ScSnO2 (R-3m), (11-20) surface, 6.4 Å film | HSE | calculated energy gap 0.43 eV
α-cristobalite germanium dioxide, Be substitutional on Ge, sublattice concentration 1/8 | DD-PBE0 | calculated gap between the highest occupied and lowest unoccupied levels 2.922 eV | cell spin magnetic moment 2 μ_B | maximum spin magnetic moment on a single atom 0.450 μ_B
thortveitite-type indium disilicate, Au substitutional on In, sublattice concentration 1/6 | MS-B86bl (remark: doubtful: it includes the strain energy of another functional's geometry) | substitution energy E_sub 5.60 eV
Y2Se3 (yttrium(III) selenide) (R-3c), (10-11)-oriented surface, 11.7 Å thin film | r2SCAN+rVV10 (remark: doubtful: it includes the strain energy of another functional's geometry) | surface energy per unit area 0.99 J m-2
HfPd2Si2 (I4/mmm), (100) surface, 3.9 Å film | GGA-PBEsol | WF 4.52 eV
TaV3Mn4Co8 (Pm-3m) | r²SCAN | total magnetic moment per atom 1.49 μ_B/atom
ordered Mg0.75Hg0.25Se (P-43m), Sb substitutional on Se, sublattice concentration 1/16 | HSE (remark: doubtful: the run may have ended in a false, metastable or unconverged electronic or spin state) | calculated widest gap in the density of states around EF 1.266 eV | calculated gap between the highest occupied and lowest unoccupied levels 0.000 eV
4Ha-tantalum diselenide, Sr substitutional on Ta (site 3 of 3), sublattice concentration 1/16 | r2SCAN+D3(BJ) | DOS within ~0.4 eV of EF 0.586 states/eV per atom
Ti3WAl2C2 (P3m1), Ag substitutional on Ti (site 2 of 3), sublattice concentration 1/12 | r²SCAN | DOS within ~0.4 eV of EF 0.433 states/eV per atom
NbNiSn (P63/mmc), neutral Sn monovacancy, 36-atom host supercell | r²SCAN | DOS within ~0.4 eV of EF 0.789 states/eV per atom
Al2SnIBr5 (P1) | HSE06+D3 | mixing enthalpy with respect to R3 Al2SnI6 and R3 Al2SnBr6 0.495 meV/atom
IrZn2Ge(0001) slab (P63/mmc), 8.2 Å thin film | r²SCAN | calculated energy gap 0.00 eV
Pb2SnS3, (100)-oriented slab, film thickness ~8 Å, {110}-oriented with respect to the parent cubic axes, Cd in place of the outermost Pb | r2SCAN+rVV10 | electron affinity (EA) 4.06 eV
Al4TiGeO10 (Amm2) | TPSSh | calculated widest gap in the density of states around EF 4.424 eV | calculated gap between the highest occupied and lowest unoccupied levels 4.424 eV
Sn2Te3 (R-3m) | rVV10 | DOS within ~0.4 eV of EF 0.607 states/eV per atom
Y3CuSiS7 (P63), Sb substitutional on S (site 2 of 3), sublattice concentration 1/14 | LDA (remark: doubtful: the moment doesn't fit the electron count, so bands are partly filled on this k-mesh) | cell spin magnetic moment 0.701 μ_B | maximum spin magnetic moment on a single atom 0.327 μ_B
MnFe6Ge6(10-11) slab (P6/mmm), 11.3 Å thin film | MACE-MPA-0 (machine-learned potential) | surface energy per unit area 1.27 J m-2
Sr5Pt2Sn (Fmmm), Zn substituting for Pt, 1 in 8 | r²SCAN | DOS within ~0.4 eV of EF 0.566 states/eV per atom
WRu2Ga(110) slab (P4/mmm), 6.3 Å thin film | TM | WF 4.84 eV
La2Fe2Al2C (C2/m), (010) surface, 10.5 Å film | HSE | WF 3.52 eV
CaInVF6 (P312), neutral native Ca interstitial, 27-atom host supercell | MS-PBEl (remark: doubtful) | calculated widest gap in the density of states around EF 1.758 eV
Hg2STe (I-42d), neutral F interstitial, 32-atom cell | TASK | calculated widest gap in the density of states around EF 0.364 eV | calculated gap between the highest occupied and lowest unoccupied levels 0.000 eV
Hf3PdNi2Al3 (P-62m), Co substitutional on Ni, x_Co = 25% | MS-PBEl | DOS within ~0.4 eV of EF 0.446 states/eV per atom
C15 NbCr2 (Fd-3m), Si substituting for Cr, 1 in 16 | r²SCAN | DOS within ~0.4 eV of EF 0.884 states/eV per atom
TiPt7(100) slab (I4/mmm), 9.7 Å thin film | LDA (remark: doubtful: it includes the strain energy of another functional's geometry) | surface energy per unit area 2.75 J m-2
Hf4Ag3PdCu4 (I4mm) | GGA-PBEsol | polycrystalline longitudinal sound velocity 4.128 km s⁻¹ | transverse acoustic velocity vT in polycrystalline form 1.848 km s⁻¹ | θD from the mean sound velocity 245.6 K
Zr3AuC (Cmcm), (110) surface, 6.5 Å film | HSE (remark: doubtful: it includes the strain energy of another functional's geometry) | surface energy per unit area 2.09 J m-2
HfRuNiSi2 (I-4m2) | BEEF-vdW | DOS within ~0.4 eV of EF 0.476 states/eV per atom
NiAs-type SnCu (P63/mmc), Rh substituting for Sn, 1 in 16 | r²SCAN | DOS within ~0.4 eV of EF 0.358 states/eV per atom
TaMoS2Se2, N substitutional on S (next to 2 Mo and 1 Ta) in a sheet, sublattice concentration 1/12 | r2SCAN+SOC (remark: doubtful: it includes the strain energy of another functional's geometry) | substitution energy E_sub 1.75 eV
MgAgSn (I4/mmm), (110) surface, 9.0 Å film | LDA | WF 3.94 eV
MgGa2, (0001)-oriented slab, ~10 Å thick, outermost Ga replaced by In | LDA | WF 4.31 eV